With strained cells' levels (r²SCAN, without spin-orbit coupling), we obtain for HgCd<sub>3</sub>S<sub>4</sub> in P-43m, No. 215 an electrons' deformation potential of 4.2 eV.

Calculations on the (10-13) facet of YMg<sub>2</sub>Au<sub>3</sub> in P-3m1, No. 164 with r²SCAN yield a work function of 3.72 eV.

With r²SCAN, we obtain for CaLaCrTiO<sub>6</sub> in Cm, No. 8 a largest atomic moment of 2.32 μB, a magnetisation of 0.00 T and a lead of parallel spins over the best other order of -20 meV per magnetic atom.

Calculations on Pd<sub>5</sub>TlP in P4/mmm, No. 123 with r²SCAN yield a shear modulus of 53 GPa and a Young's modulus of 144 GPa.

With r²SCAN, we obtain for ScTaC2 in R-3m a density of 8.87 g/cm³, an energy above competing phases of -38 meV/atom, a cohesive energy of 7.63 eV/atom and a states at Fermi level of 0.12 per eV per atom.

With r²SCAN, we obtain for Li<sub>6</sub>TaNbTe<sub>8</sub> in P-4m2, No. 115 a density of 3.79 g/cm³, an energy above competing phases of 56 meV/atom and a cohesive energy of 3.43 eV/atom.

Calculations on LaAuO3 in P21/c with r²SCAN yield a formation energy of -2.02 eV/atom.

Calculations on CdZnSb<sub>2</sub> in P2<sub>1</sub>2<sub>1</sub>2<sub>1</sub>, No. 19 with HSE06 yield a calculated least direct gap of 0.72 eV.

With r²SCAN+U, we obtain for Ba<sub>2</sub>Co<sub>2</sub>AlF<sub>11</sub> in P3<sub>2</sub>, No. 145 (remark: the magnetic order is undecided) a largest atomic moment of 2.60 μB, a magnetisation of 0.00 T and a lead of parallel spins over the best other order of -1 meV per magnetic atom.

Calculations on Zn<sub>8</sub>Te<sub>7</sub>S in F-43m, No. 216 with G0W0@r²SCAN yield an electrons' onset of fast impact ionisation by G0W0 of 6.94 eV, a calculated band gap by G0W0, as the ionisation rates use it of 1.89 eV, a holes' onset of fast impact ionisation by G0W0 of 11.0 eV and a lifetime of electrons 15 eV above the conduction bottom by G0W0 of 0.61 fs.

Calculations on the (110) surface of Y4PdCd in F-43m with r²SCAN yield a work function of 3.35 eV.

With r²SCAN, we obtain for Ti<sub>3</sub>ZnO in Cmcm, No. 63 a shear modulus of 98 GPa and a Young's modulus of 245 GPa.

Calculations on melilite-type Ba<sub>2</sub>ZnGe<sub>2</sub>O<sub>7</sub> with the Bethe-Salpeter equation (on r²SCAN's bands, from G0W0's gap) yield a calculated photon energy of the first bright exciton (counted from G0W0's gap) of 5.52 eV.

With r²SCAN+rVV10, we obtain for the (01-18) facet of SrLa<sub>3</sub>Te<sub>4</sub> in R-3m, No. 166 a surface energy of 0.54 J/m2.

Calculations on NiAl3 in Pnma with anisotropic Eliashberg theory in r²SCAN yield a superconducting temperature by anisotropic Eliashberg theory in r2SCAN, with any correction for spin-orbit coupling of 0.0 K.

Calculations on AgCuCdSiSe<sub>4</sub> in I-4, No. 82 with DD-r²SCANH with spin-orbit coupling yield a calculated band gap of 1.38 eV.

With r²SCAN, we obtain for Ti<sub>3</sub>Zn<sub>2</sub>Al<sub>2</sub> in Cmmm, No. 65 a density of 5.01 g/cm³, an energy above competing phases of 13 meV/atom, a cohesive energy of 3.82 eV/atom and a states at Fermi level of 0.52 per eV per atom.

With r²SCAN, we obtain for AgTa<sub>2</sub>Te<sub>4</sub> in Pm, No. 6 a density of 8.85 g/cm³, an energy above competing phases of 21 meV/atom, a cohesive energy of 4.32 eV/atom and a states at Fermi level of 0.40 per eV per atom.

With anisotropic Eliashberg theory in r²SCAN, we obtain for Ba<sub>2</sub>Ni<sub>5</sub>Si<sub>4</sub> in C2/m, No. 12 a superconducting temperature by anisotropic Eliashberg theory in r2SCAN of 1.6 K.

With r²SCAN, we obtain for the (02-21) facet of Dy<sub>2</sub>Cr<sub>2</sub>Fe<sub>12</sub>Al<sub>3</sub> in R-3m, No. 166 a surface energy of 1.87 J/m2.

With r²SCAN, we obtain for DyZr<sub>3</sub>Ir<sub>2</sub> in Pmc2<sub>1</sub>, No. 26 a formation energy of -0.79 eV/atom.

With r²SCAN+rVV10, we obtain for Nd<sub>3</sub>Cu<sub>3</sub>Sb<sub>4</sub> in I-43d, No. 220 (remark: 4f moments left out) a net magnetic moment of 0.00 μB/atom.

With HSE06, we obtain for BaSiN<sub>2</sub> in Cmce, No. 64 a formation energy of -1.23 eV/atom.

With r²SCAN, we obtain for Ti<sub>2</sub>TaMo<sub>2</sub> in R-3m, No. 166 (remark: the magnetic order is undecided) a net magnetic moment of 0.05 μB/atom.

Calculations on β-distrontium silicate with Boltzmann equation in the hybrid HSE06 yield a share of the lattice thermal conductivity that is tunnelling between modes in HSE06 at 300 K of 25.93 %, a ratio of the best direction's lattice thermal conductivity to the worst's at 300 K by the Boltzmann equation in HSE06 of 1.46, a lattice thermal conductivity in its worst direction at 300 K by the Boltzmann equation in HSE06 of 1.41 W/(m K), a mean width of the phonons, as a share of their frequency, in HSE06 at 300 K of 3.5 % and a mean lattice thermal conductivity at 300 K by the Boltzmann equation in HSE06 of 1.67 W/(m K).

Calculations on the (100) facet of tetragonal thallium indium selenide with r²SCAN+rVV10 yield a surface energy of 0.34 J/m2.

With HSE06, we obtain for Ra<sub>5</sub>Ta<sub>4</sub>O<sub>15</sub> in P-3m1, No. 164 a calculated least direct gap of 4.65 eV and a calculated band gap with spin-orbit coupling of 4.45 eV.

With HSE06, we obtain for NiNbO<sub>4</sub> in I4<sub>1</sub>md, No. 109 a calculated band gap of 2.14 eV.

Calculations on Ti<sub>6</sub>ON in P-31c, No. 163 with r²SCAN yield a volume of 13.7 Å³/atom.

With r²SCAN, we obtain for the (10-10) facet of MnFeAl in P6<sub>3</sub>/mmc, No. 194 a work function of 3.63 eV.

Calculations on cesium tetrafluoridobromate(III) in Immm, No. 71 with HSE06+D3 yield a calculated band gap of 5.36 eV.

With r²SCAN+rVV10, we obtain for Ac<sub>2</sub>SnTe in I4<sub>1</sub>/amd, No. 141 a net magnetic moment of 0.00 μB/atom.